Crystal  Symmetry  Case  Functional  Remark  Result
MgO2  Pa-3  Y(Mg) center, 1/16 substitution  r2SCAN  -  total spin magnetic moment of the cell 1 μ_B; maximum local spin moment 0.076 μ_B
Sr2ZrAlO6  Fm-3m  neutral V(O) center, calculated in a cell of 30 atoms  HSE06  -  density of states within about 0.4 eV of the Fermi energy 0.256 states/eV per atom
Ti3SiO8  Immm  -  PBEsol  doubtful: the cell and its end members may not have kept one structure  mixing enthalpy with respect to P42/mnm TiO2 and P42/mnm SiO2 40.99 meV atom⁻¹
orthorhombic AgInS2(100)  -  3.5 Å thick  PET-MAD-S 1.6 (machine-learned potential)  -  surface energy σ 0.34 J/m²